Computed values

perovskite LaTmO$_3$ was studied in r²SCAN, where its hole mass parallel to the c-axis equals 2.1 m_e, its hole effective mass along [100] equals 2.9 m_e and its effective mass of holes in the b direction equals 3.8 m_e.
Within r2SCAN+rVV10, CsTl$_2$SbCl$_6$ (R3) is found to have an average Bader charge of Cs of 0.87 e, an average Bader charge of Tl of 0.76 e, an average Bader charge of Sb of 1.71 e and an average Bader charge of Cl of -0.68 e.
Zr$_5$C$_3$As$_2$ (R$\bar{3}$m) was studied in r²SCAN, where its average Bader volume per Zr atom equals 12.7 Å^3, its average Bader volume per C atom equals 15.6 Å^3 and its average Bader volume per As atom equals 23.8 Å^3.
Within r2SCAN+rVV10, TaCl$_2$F$_2$ (Immm) is found to have a hole mass parallel to the c-axis of 2.3 m_e.
Within r2SCAN+U, KCeCoF$_6$ (P$\bar{3}$1c) is found to have an opposite-spin valence band edge below the VBM of 1.93 eV and an energy of the other spin channel's band edge above the conduction band minimum of 0.12 eV.
Within r²SCAN, Y4ZnSeS2 (P2/m) is found to have a G of 45.1 GPa, an elastic modulus of 114 GPa, a lateral contraction ratio ν of 0.26, a theoretical density of 5.13 g/cm^3, a K of 78.3 GPa and an A^U of 1.1.
ScRhAs (Pnma) was studied in r²SCAN, where its average Bader volume per Sc atom equals 10.8 Å^3, its average Bader volume per Rh atom equals 19.0 Å^3 and its average Bader volume per As atom equals 19.4 Å^3.
CaNi$_2$Si$_3$ (C2/m) was studied in r²SCAN, where its real part of the dielectric function at 633 nm equals 1.0 and its absorptive part ε$_2$ of the complex permittivity for 633 nm light equals 17.
BaCuAs (P63/mmc) was studied in r2SCAN+rVV10, where its imaginary part of the interband dielectric function at 0.5 eV equals 0.27, its imaginary part of the interband dielectric function at 0.75 eV equals 0.05, its imaginary part of the interband dielectric function at 1 eV equals 1.1, its imaginary part of the interband dielectric function at 1.25 eV equals 2.7, its imaginary part of the interband dielectric function at 1.5 eV equals 4.6 and its imaginary part of the interband dielectric function at 2 eV equals 15.
K$_2$Ho$_2$PaSe$_6$ (C2/m) was studied in r2SCAN+rVV10, where its net magnetic moment excluding 4f moments equals 1 μB per formula unit and its magnetization μ₀M without 4f moments equals 0.034 T.
Sr$_5$InGa$_5$ (P$\bar{6}$m2) was studied in r²SCAN, where its average Bader volume per Sr atom equals 22.3 Å^3, its average Bader volume per In atom equals 60.7 Å^3 and its average Bader volume per Ga atom equals 27.2 Å^3.
Y$_8$Cu$_7$MgO$_{20}$ (P1) was studied in r2SCAN+U, where its calculated smallest direct band-gap energy E$_g$,dir equals 1.72 eV.
Within r²SCAN, Cu3PSe4 (Pmn21) is found to have an electron band mass of 0.13 m_e.
Within r²SCAN, AgBi(SeO$_4$)$_2$ (I$\bar{4}$) is found to have an ab-plane hole mass of 2.5 m_e and a hole mass parallel to the c-axis of 27 m_e.
BaPdGe (P2$_1$3) was studied in r²SCAN, where its absorption cross section per unit volume of a small sphere in water from 400 to 700 nm equals 18 μm²/μm³ and its absorption cross section per unit volume of a small sphere in water from 700 to 1350 nm equals 6.9 μm²/μm³.
Ca$_4$PuS$_5$ (I4/mmm) was studied in r²SCAN, where its electron occupation of the 6d subshell per plutonium atom equals 2.1, its electron occupation of the 5f subshell per plutonium atom equals 5.6, its centre of gravity of the occupied Pu 5f states with respect to the Fermi energy equals -0.75 eV, its electron occupation of the 3p subshell per sulfur atom equals 5.2 and its centre of gravity of the occupied S 3p states with respect to the Fermi energy equals -4.28 eV.